Calculated properties

crystal; system; theory; remark; activation energy offset from zirconium self-diffusion by vacancy hopping (migration energy difference minus vacancy binding energy) [eV]
Zr-site Re in amorphous Ru50Zr50; mean across local environments, one per site; r²SCAN; "this method missed its lab check; a learned potential made the glass; only 1 site gave a value; sites were chosen for an easy hop of the host's atom"; 0.54